Computed values

Task: estimate the r2SCAN+rVV10 result for BePo (P63mc).
Answer: ρ 7.25 g/cm^3, decomposition energy ΔE_d (compound minus competing phases) 6 meV/atom and cohesive energy of the solid 3.28 eV per atom
As measured, BePo (sphalerite, F-43m) has a density of 7.3 g/cm³.

Q: What does DFT (r2SCAN) give for MnGaO3 (P-1)?
A: The ρ is 5.25 g/cm^3 and the cohesive energy of the solid is 4.98 eV per atom.